Simulation summary

gasparite-(La) (LaAsO₄), germanium replacing arsenic, substitution level 1/4; r2SCAN (remark: doubtful: two programs disagree under PBEsol); substitution energy: 1.5 eV
Co₄Hf₂SiGe₃ (No. 38); N12; N(E) within ~0.4 eV of EF: 0.637 states/eV per atom; mixing enthalpy with respect to I4/mmm Co₂HfSi₂ and I4/mmm Co₂HfGe₂: 0.582 meV per atom
ScSbTe (No. 139), bromine replacing tellurium, substitution level 1/10; r2SCAN+D3(BJ) (remark: doubtful); substitution energy: -0.9 eV
Au₂SnBi (No. 187); PBEsol; N(E) within ~0.4 eV of EF: 0.409 states/eV per atom
Fe₃Ni₄Ga (No. 139), neutral gallium vacancy, 32-site supercell; r2SCAN; mean outward relaxation of the nearest neighbours around the defect: -0.057 Å; displacement d_max of the most displaced host atom: 0.177 Å
BiNbO4 (I41/a); r2SCAN+rVV10; conduction-band effective mass: 1.00 m₀
HfZr₂S₂Te₃Se (No. 8); r2SCAN+D3(BJ); bulk modulus B0: 26 GPa
MoCo₃Si₅ (No. 119), nickel replacing cobalt (next to 8 Si), substitution level 1/12; N12; substitution energy: 0.2 eV
Sr2Zn6Ga3 (P-62m), (10-10) surface, 6.7 Å film; PBEsol (remark: doubtful); N(E) within ~0.2 eV of EF: 0.502 states/eV per atom
Ru₂Pt₃ (No. 166), (101̄1) surface, 7.0 Å thick film; r2SCAN; N(E) within ~0.2 eV of EF: 1.195 states/eV per atom
ZrMoGe (No. 62), (010) surface, 7.1 Å thick film; WC; N(E) within ~0.2 eV of EF: 0.617 states/eV per atom
MgCdZn₂O₄ (No. 82); HSE06; a-axis lattice constant: 4.698 Å; c: 9.323 Å
Mn2As2O7 (C2/m); r2SCAN+rVV10 (remark: not the ground state); calculated band gap Eg: 1.1 eV
KBC₄N₄ (No. 88), neutral carbon interstitial, 40-atom supercell, elemental reference states; LAK (remark: doubtful: it includes the strain energy of another functional's geometry); defect formation energy: 2.4 eV
ScPtGaAl, thin (110)-oriented layer, thickness: approx. 12 Å, indexing: ordered cell, substitution: Lu for outermost Sc; rev-vdW-DF2; N(E) within ~0.2 eV of EF: 0.484 states/eV per atom
gamma-MnSe, (101̄0) surface, 7.2 Å thick film; HSE06 (remark: not the ground state); ionization potential (IP): 5.4 eV
GaAl₆BN₈ (No. 216), neutral nitrogen vacancy (next to 3 Al and 1 Ga), 32-site supercell; DD-r2SCANH; calculated largest energy gap near the Fermi level: 2.916 eV; calculated gap between the highest occupied and lowest unoccupied levels: 0.000 eV
Sn₅Ge₅Si₂ (No. 8), neutral silicon-on-germanium antisite defect (next to 2 Ge and 2 Sn), 36-atom supercell, elemental reference states; HSE06 (remark: doubtful: it includes the strain energy of another functional's geometry); defect formation energy: 0.1 eV
HfPt₂NiSi₄ (No. 6), neutral hafnium vacancy, 32-site supercell; HSE06; N(E) within ~0.4 eV of EF: 0.258 states/eV per atom
La₂AlSi (No. 38), (010) surface, 11.2 Å thick film; r2SCAN; mean nearest-neighbor separation: 2.852 Å; slab thickness between the outermost nuclei: 9.123 Å; shortest nearest-neighbor distance: 2.510 Å
Ga₄N₂PAs (No. 6); HSE06; N(E) within ~0.4 eV of EF: 0.059 states/eV per atom
Li₂MgRuO₄ (No. 10), neutral magnesium-on-lithium antisite defect (site 1 of 2), 32-site supercell; HSE06; calculated gap between the highest occupied and lowest unoccupied levels: 0.860 eV; net μ_spin per cell: 7 Bohr magnetons; maximum atom-resolved spin moment: 1.304 Bohr magnetons
RhNi₃ (No. 221), (111) surface, 8.2 Å thick film; HSEsol; calculated band gap Eg: 0.0 eV
D019 MoIr₃, niobium replacing molybdenum, x_Nb = 25%; HSE06; N(E) within ~0.4 eV of EF: 0.440 states/eV per atom
La₃ZnAl₃Si₂ (No. 189), (101̄0) surface, 6.2 Å thick film; PBEsol; N(E) within ~0.2 eV of EF: 0.438 states/eV per atom
CaY₃ (No. 187), (112̄0) surface, 7.2 Å thick film; HSE06; N(E) within ~0.2 eV of EF: 1.234 states/eV per atom
Rb₂CrCl₄ (No. 139), (100) surface, 5.0 Å thick film; PBEsol+SOC; ionization potential (IP): 4.0 eV
Ti₂WIn (No. 123), neutral tungsten-on-indium antisite defect, 32-atom supercell, elemental reference states; PET-OMat-S (machine-learned potential); defect formation energy: 1.3 eV
Y2Pt4InGa3 (P-4m2); BLYP; N(E) within ~0.4 eV of EF: 0.521 states/eV per atom
Pd2AlS3 (Cm); r2SCAN; mean Al–neighbor distance (4 nearest neighbors): 2.285 Å
Ba₂LaRuS₆ (No. 225); SevenNet-l3i5 (machine-learned potential) (remark: not the ground state); mean atomic volume: 26 Å^3/atom
Y2CdSe4 (I41/amd), S substituting for Se, 1 in 16; LDA (remark: doubtful: it includes the strain energy of another functional's geometry); substitution energy: -0.5 eV